CH3CH2OH* → CH3CH2O* + H* step on the (0001) facet of Ru precovered with 1.3 DMBD per nm², 1.59 nm² cell, dmbd: 2,3-dimethylbutadiene | harmonic transition-state theory on rev-vdW-DF2 (remark: this method missed its lab check on clean surfaces' barriers; any barrier to entering the layer is left out) | log10 of the reactive uptake coefficient at 300 °C, excluding site blocking by the layer: -1.7
N(CH3)2 ligand loss, Mo((CH3)3CN)2(N(CH3)2)2* → Mo((CH3)3CN)2(N(CH3)2)* + N(CH3)2*, on the (321) surface of molybdenum carrying 9.0 preadsorbed NH per nm², supercell area of 1.67 nm² | harmonic transition-state theory on rev-vdW-DF2 (remark: this method missed its lab check on clean surfaces' barriers; the layer rearranges into a higher form than its reference, and a lower one may exist; the search may have missed a lower arrangement of the layer; any barrier to entering the layer is left out; may be too fast, as any rise to the separated fragments isn't counted) | log10 of the reactive uptake coefficient at 300 °C, excluding site blocking by the layer: 0.0